First-principles data

Within PBEsol, Ni2PtPd (space group C2/m, no. 12) (biaxial ε_∥ = -2%, (001) plane) is found to have a lattice constant a of 8.320 Å, a lattice constant b of 2.613 Å, a lattice constant c of 4.703 Å, a density of 13.79 g/cm³, a mean distance to the nearest neighbour of 2.550 Å and a shortest distance from Pt to its first shell of neighbours of 2.549 Å. Within PBEsol, Cu2IrGa (space group Fm-3m, no. 225) (with the lattice vectors of Cu2CoGa) is found to have a calculated band gap of 0.00 eV. Within PBE, RbNaHI (space group P4mm) (-1% uniaxial strain along [001]) is found to have a volume of 34.9 Å³ per atom. Ti2HgN2 (space group P4mm, no. 99) (at 15 GPa) was studied in PBEsol, where its lattice constant a equals 3.794 Å, its lattice constant c equals 4.912 Å, its density equals 7.618 g/cm³, its mean distance to the nearest neighbour equals 1.987 Å, its shortest distance from Hg to its first shell of neighbours equals 2.128 Å and its longest distance from Hg to its first shell of neighbours equals 2.128 Å. Within PBE, a two-dimensional (2D) nanosheet of VNbS4 is found to have a net magnetic moment of 0.29 μB per atom. CrMnO4 (space group Cmmm, no. 65) (+2.4% [001] uniaxial strain, lateral dimensions fixed) was studied in PBE, where its mean distance to the nearest neighbour equals 1.919 Å, its shortest distance from O to its first shell of neighbours equals 1.919 Å and its longest distance from O to its first shell of neighbours equals 1.924 Å. GaB3N2As2 (space group P3m1, no. 156) (with the lattice vectors of GaB3N2P2) was studied in PBE, where its density of states within about 0.2 eV of the Fermi level equals 0.051 states/eV per atom. CaCO3 (space group Ama2) was studied in SCAN (remark: doubtful), where its hole mass (harmonic mean over directions) equals 2.923 m_e. Ta5C2N3 (space group R-3m, no. 166) was studied in PBE, where its density equals 14.67 g/cm³, its mean distance to the nearest neighbour equals 2.206 Å, its lattice constant a equals 3.151 Å, its lattice constant c equals 38.35 Å and its mean distance from the Ta site to its 6 nearest neighbours equals 2.224 Å. MnFeNi6 (space group P4/mmm, no. 123) was studied in PBE, where its volume equals 11.3 Å³ per atom. Within PBE+U, CrAl3O6 (space group R3) (at 3 GPa) is found to have a largest spin moment on one atom of 2.831 μB. Within PBE, TaNbTe5 (space group Pm) (at 8 GPa) is found to have a volume of 29.6 Å³ per atom.